Simulation summary

[HSE06] MgZn4S3Te2 (Cm), neutral Cu interstitial, 30-atom cell: calculated largest Eg near the Fermi energy = 0.931 eV, calculated energy of the lowest unoccupied state relative to the highest occupied state = 0.000 eV
[HSE06] CrH6Sc2(111) surface (Fm-3m), film 7.5 angstroms in thickness: surface energy per unit area = 1.1 J m⁻²